1. vacancy-compensated Mg-doped Hf<sub>0.25</sub>Zr<sub>0.75</sub>O<sub>2</sub> (monoclinic, P21/c) with 3.12% Mg on cation sites and 1.56% vacancies on O sites, stress-free, one quasi-random Zr24Hf7MgO63 cell: r2SCAN+rVV10 (remark: not checked against measurements) relative energy with respect to the ferroelectric Pca2_1 phase -36.8 meV per formula unit